- Mg$_2$PdGa$_8$ (space group P4/mmm): r²SCAN computed band gap 0.00 eV
- PuF4 (space group Fmmm): HSE computed band gap 3.91 eV
- LiAsO$_3$ (space group C2/c): HSE computed band gap 5.31 eV
- La2PdAu3As4 (space group P-4m2): r²SCAN computed band gap 0.00 eV
- KTlBi (space group C2/m): r²SCAN+rVV10 computed band gap 0.00 eV
- RbLi₂YBr₆ (space group R3): HSE computed band gap 5.52 eV
- NaLi$_2$Ba$_3$H$_9$ (space group P-3m1): HSE computed band gap 3.18 eV
- Zr$_6$SbN (space group R-3): r²SCAN computed band gap 0.00 eV
- CoRh$_4$Zn$_2$Sn (space group P4/mmm): r²SCAN computed band gap 0.00 eV
- Rb$_2$KAsBr$_6$ (space group Fm-3m): HSE computed band gap 3.69 eV
- Y$_8$MgC$_4$ (space group C2/m): r²SCAN computed band gap 0.00 eV
- Ir$_2$AgGa$_2$ (space group P4/mbm): r²SCAN computed band gap 0.00 eV
- HgO$_2$ (space group Pbca): HSE computed band gap 1.80 eV
- Ca$_2$HgCl$_6$ (space group C2/m): HSE computed band gap 3.78 eV
- Sc$_4$Se$_3$S (space group Cmmm): HSE computed band gap 0.00 eV
- YCo$_2$Zn$_3$ (space group Imma): r²SCAN computed band gap 0.00 eV